Computed values

Cu2HgSnTe4 (I-42m), Bi_Sn center, 1/4 substitution; PBEsol+D3(BJ) (remark: doubtful); net μ$_{spin}$ per cell 0.005 Bohr magnetons; largest atomic spin magnetic moment 0.000 Bohr magnetons
Pb2CdSnTe4 (R3m), (11-20) surface, 4.5 Å film; DFT-r2SCAN; calculated minimum direct energy gap 1.413 eV